DFT results

We ran r²SCAN on Tb2Mo2C3 [C2/m] and found that its bulk modulus is 165 GPa.